Calculated properties

Task: estimate the r2SCAN result for LiBi₃S₅ [P1̄, triclinic].
Answer: high-frequency dielectric constant 10.55

Q: What does r2SCAN give for NaCl-type DyS (remark: 4f moments left out)?
A: The magnetic moment is 0.00 μB per atom.

Task: estimate the r2SCAN result for Co₅Ge₃ [P6̄2m, hexagonal].
Answer: magnetic moment 0.33 μB per atom

Q: What does r²SCAN with independent particles and HSE06's gap, where absorption reaches 1 per μm give for Lu2Cu4O5 [P21/m] (remark: 0.75 eV above the gap)?
A: The photon energy at α = 1 × 10⁴ cm⁻¹ is 2.80 eV.

Q: What does Meep, on r²SCAN with the gap of G₀W₀@r²SCAN give for Pb₃MoO₆ [Pnma, orthorhombic] (gap: G0W0, wavelength: 193, period: 100, width: 30, height: 150)?
A: The wire-grid polarization extinction ratio (PER) at 193 nm is 36.2 dB and the WGP transmittance T at λ = 193 nm is 21 %.

Task: estimate the r2SCAN result for Co₈As [I4/mmm, tetragonal].
Answer: magnetic moment 1.57 μB per atom

Task: estimate the an optimally tuned hybrid (PBE-based) result for BN [F4̄3m, cubic].
Answer: excess of the minimum direct energy gap over E_g as predicted by the optimally tuned hybrid 4.87 eV, optimally tuned short-range exact-exchange fraction 30.1 % and mean-square spread of the Wannier orbital chosen for optimal tuning 1.15 Å²

Task: estimate the r2SCAN result for Pt₂P₂HS₂Cl [Pc, monoclinic].
Answer: mass density 5.63 g cm⁻³, energy relative to competing phases 14 meV per atom and cohesive energy 4.06 eV per atom